Computed values

[HSE06 hybrid DFT] zinc-blende CdTe, H–vacancy complex (H_{i}–V_{Te}), most stable geometry for each charge state (remark: the pair may not be bound; not checked against measurements): shift of the defect formation energy on +1.5% hydrostatic volume change, q = +3, Fermi level pinned at the valence band maximum = -235 meV, ΔEf at +2% biaxial strain in the (001) plane, lowest-energy defect orientation, q = +3, EF = E_VBM = 16 meV, formation energy at -1% strain under [110] uniaxial stress relative to the unstrained crystal, charge state +3, energetically most favourable orientation, Fermi level at the valence band maximum = 159 meV, formation energy at +1% strain under [110] uniaxial stress relative to the unstrained crystal, charge state +3, energetically most favourable orientation, Fermi level at the valence band maximum = 5 meV